Computed values

| Crystal | Case | Functional | Remark | Log10 of the net rate per site in s⁻¹, ignoring competing reactions (150 °C) | Log10 of the net rate per site in s⁻¹, ignoring competing reactions (250 °C) | Log10 of the net rate per site in s⁻¹, ignoring competing reactions (350 °C) |
|---|---|---|---|---|---|---|
| amorphous SiO2 with 4.1 OH per nm² | reaction O-H* + HfCl4 → O-HfCl3* + HCl at a full inhibitor layer of butanoic acid (bound by nPrCOOH + OH* → C4H7O2* + H2O; 3.4 per nm²), 1.45 nm² cell, gas at 10 Pa | transition-state theory on ωB97M-V//r2SCAN+rVV10 | not checked against measurements; from a constrained structure, not a true saddle; one patch of a glass that a learned potential made; the slab has a lower form; with estimated vibrations | -11.1 | -6.4 | -3.4 |